Simulation summary

compound & case & functional & remark & result \\
\hline
glassy GeSe & reaction Ge-Se + HCl → Ge-Cl + H-Se of one molecule with one Ge-Se bond, a 2.4 Å bond chosen as representative, in a 96° Ge–Se–Ge bridge, with 2 Se and 2 Ge on the attacked Ge and 2 Ge on the leaving Se & PBE0-D3(BJ) on r²SCAN+rVV10 geometries & a learned potential made the glass & calculated Γ-point band gap of the cell before the molecule is introduced 1.97 eV; calculated HOMO–LUMO gap of the reactant-complex cell at Γ 1.95 eV \\
glassy Hf2Si2O5N2 & reaction Si-N + HBr → Si-Br + H-N of one molecule with one Si-N bond, single representative site, d(Si–N) = 1.72 Å, attacked Si coordination: 2 O + 2 N, leaving N coordination: 3 Si, ∠Si–N–Si = 109° and 128° to the breaking bond & PBE0-D3(BJ) on r²SCAN+rVV10 geometries & a learned potential made the glass & calculated Γ-point band gap of the cell before the molecule is introduced 4.96 eV \\
amorphous MgSiO3 & reaction Si-O + HBr → Si-Br + H-O of one molecule with one Si-O bond, at one 1.61 Å bond picked as typical, with the attacked Si bonded to 4 O, and the leaving O to 1 Si and 2 Mg at angles of 112° and 125° to the bond & PBE0-D3(BJ) on r²SCAN+rVV10 geometries & a learned potential made the glass & calculated Γ-point band gap of the cell before the molecule is introduced 5.89 eV \\
glassy HfSiO4 & reaction Si-O + CH3OH → Si-OCH3 + H-O of one molecule with one Si-O bond, scission of a representative 1.62 Å bond, with 4 O around the attacked silicon and 2 Si subtending 133° at the leaving oxygen & PBE0-D3(BJ) on r²SCAN+rVV10 geometries & a learned potential made the glass & calculated Γ-point band gap of the cell before the molecule is introduced 6.57 eV; calculated HOMO–LUMO gap of the reactant-complex cell at Γ 5.79 eV; calculated E_LUMO − E_HOMO at Γ for the TS cell 6.34 eV; calculated Γ-point electronic gap of the cell in the reaction's final state 6.20 eV \\